DFT results

| Compound | Symmetry | System | Method | Remark | Substitution energy [eV] |
|---|---|---|---|---|---|
| BiGaGe2 | I-42d, #122 | Sb(Ge), 1-in-16 replacement | r2SCAN+SOC | doubtful: it includes the strain energy of another functional's geometry | 0.1 |
| beta′-MoO3 | - | Se(Mo) (site 2 of 2), 1-in-8 replacement | PBEsol | - | 7.3 |
| Ca2InNi4Sb3 | C222, #21 | La(Ca), 1-in-6 replacement | r²SCAN | - | -0.9 |
| GeSi5 | Pm, #6 | Al(Ge), 1-in-8 replacement | r2SCAN+rVV10+SOC | doubtful: it includes the strain energy of another functional's geometry | 0.6 |
| CrIr6Ru | P4/mmm, #123 | Co(Ru), 1-in-4 replacement | r²SCAN | - | 0.2 |
| orthorhombic Ba2O4Si | - | Ge(Si), 1-in-4 replacement | PBEsol | - | 3.7 |
| Ge2As2Te5 | P-3m1 | W substituting for As, 1 in 8 | r²SCAN | doubtful: it includes the strain energy of another functional's geometry | 0.9 |
| Ta15W | Pm-3m | Nb substituting for Ta (site 1 of 4), 1 in 30 | SevenNet-l3i5 (machine-learned potential) | - | 0.0 |